{"formula": "Zn2HgSbI3", "sg": "Pm", "xc": "LDA", "theoretical E_gap [eV]": 0.28}
{"formula": "MgHgZn2S4", "sg": "R3m", "case": "-1.2% biaxial strain in the (0001) plane", "xc": "HSE06", "lattice parameter along the a axis [Å]": 3.911, "c lattice constant [Å]": 39.38, "density [g/cm^3]": 4.622, "mean distance to the closest neighbouring atom [Å]": 2.381, "min. Mg–1NN distance [Å]": 2.419, "largest Mg–ligand distance in the first coordination shell [Å]": 2.448}